DFT results

When S-decorated O vacancy near the interface of amorphous HfO2 on amorphous In2O3 (2.0 Å into the amorphous HfO2 from interface 1) is calculated with TASK (remark: one site in one model; shallow levels aren't counted; includes a wider rearrangement of the stack), the q(EF = E_VBM), a-In2O3 is 4 e and the stable charge q with the Fermi energy at the amorphous In2O3 conduction-band edge is 0.00 e.